Calculated properties

Task: estimate the r2SCAN+rVV10 result for ZrIr₃(100) on Ni₃Ge(100).
Answer: work of separation 5.10 J/m², shortest distance across 2.43 Å and contact potential 0.0887 eV

Task: estimate the r2SCAN+rVV10 result for TbZn(111) on Au(111).
Answer: work of separation 3.23 J/m², shortest distance across 2.62 Å and contact potential -2.67 eV

Task: estimate the HSE06 + SOC result for InP/In0.5625Al0.125Ga0.3125As on InP(001).
Answer: electron barrier from the first layer into the second -0.234 eV, hole barrier from the first layer into the second -0.380 eV, calculated first layer's gap 1.38 eV and calculated second layer's gap 0.771 eV

Q: What does r2SCAN+rVV10 with HSE06 band edges give for PtSeS on PtSTe?
A: The electron barrier from the lower sheet into the upper is -0.519 eV.

Task: estimate the r2SCAN+rVV10 with HSE06 band edges result for P-3m1 CaMg2N2(0001) on Fm-3m CsH(100).
Answer: valence offset (film less substrate) 1.45 eV and conduction offset (film less substrate) 1.54 eV

Task: estimate the r2SCAN+rVV10 result for BeTe(110) on LaScO₃(100).
Answer: work of separation 1.72 J/m², shortest distance across 1.54 Å and interface dipole 1.58 eV

Task: estimate the r2SCAN+rVV10 with HSE06 band edges result for a WTe₂/PtTeS van der Waals heterostructure (remark: unreliable, as it has next to no gap).
Answer: electron barrier from the lower sheet into the upper 1.25 eV

Task: estimate the r2SCAN+rVV10 result for Nb₂O₅(100) on Bi₂O₃(010).
Answer: work of separation 0.608 J/m², shortest distance across 1.83 Å and interface dipole 1.83 eV